[SevenNet-0 (machine-learned potential)] YCd2BiO6 [#146]: formation energy = -1.7 eV/atom
[DFT-HSE06] Ca2Sn4SeS5 [Cmmm]: formation energy = -1.0 eV/atom
[DFT-r2SCAN] CaNi4SiP2 [#123]: formation energy = -0.7 eV/atom
[PET-MAD-S 1.6 (machine-learned potential)] Hf4RhGa [#123]: formation energy = -0.5 eV/atom
[SevenNet-0 (machine-learned potential)] ordered Ge0.375Si0.625 [#121]: formation energy = 0.0 eV/atom
[rVV10] C3FN [#11]: formation energy = 0.3 eV/atom
[SevenNet-0 (machine-learned potential)] AlTlBi2 [#122]: formation energy = 0.1 eV/atom
[SCAN] PdCu4As [#216]: formation energy = 0.1 eV/atom
[r²SCAN+SOC] MgGaAl [Imma]: formation energy = 0.0 eV/atom
[SCAN] BaMgPt2In [I-4m2]: formation energy = -0.9 eV/atom
[DFT-PBEsol] Cd4PbS4Se [#160]: formation energy = -0.5 eV/atom
[DFT-r2SCAN] BaYCu2Ge2 [#164]: formation energy = -0.6 eV/atom
[DFT (LDA)] YGa4ScN6 [#156] (remark: doubtful: it includes the strain energy of another functional's geometry): formation energy = -1.1 eV/atom
[DFT-PBEsol] Zn6HfO8 [#225]: formation energy = -1.7 eV/atom
[DFT-PBEsol] Si3GeSn2 [#119]: formation energy = 0.1 eV/atom
[DFT-r2SCAN] Zr2FeZn [#123]: formation energy = -0.2 eV/atom